Simulation summary

HfIr3Co2RhAs4 [Amm2, orthorhombic]
functional: DFT (r2SCAN)
remark: doubtful: it includes the strain energy of another functional's geometry
energy of mixing from HfIr3Rh3As4 and HfIr3Co3As4 in the Amm2 structure: 15.89 meV/atom